Simulation summary

At the PBEsol level, potassium- and Ta-codoped perovskite CaTiO3 (1 K for Ca, 1 Ta for Ti, 8 f.u.) (single SQS, relaxed to zero stress) (remark: not checked against measurements; the perovskite cell's tilts and polarity may come from its cation order) shows an energy relative to 0.875 perovskite CaTiO3 + 0.125 perovskite KTaO3 of 82.5 meV per formula unit.